Calculated properties

bare NiSi(010), in the setting Pnma, whose b is the shortest axis, C atom (bonded to 3 H and C; 3.6 Å above the adsorbate-free surface's top heavy atom) of intact adsorbed AlEt3, coverage 0.89 per nm² by RPBE ΔSCF on r2SCAN+rVV10 geometries (remark: its lab check passed, but had no case like this; the thin slab distorts; the surface is metastable, as it has a lower form; at best metastable, as a reacted form is lower) -> core-level C 1s binding energy (from the Fermi level, calibrated to one measured line) 284.24 eV